{"formula": "InGaTe2", "sg": "#123", "xc": "LDA", "V/N [Å³ per atom]": 26}